## Ba-doped monoclinic HfO2 (P21/c) with Ba on 3.12% of cation sites and charge-compensating vacancies on 1.56% of O sites, on a (001) polar-phase template at -2% epitaxial strain, in its own energetically favored orientation, one Hf31BaO63 quasirandom configuration
r2SCAN+rVV10 results
mean Bader net atomic charge on barium: 1.52 e
mean Bader net atomic charge on hafnium: 2.71 e
mean Bader net atomic charge on oxygen: -1.36 e